Computed values

r²SCAN predicts that Sr2Zn3Ge (Pmm2) (wavelength: 1000, thickness: 10) has a contrast of the reflectance between polarisations at 1000 nm of 39 points.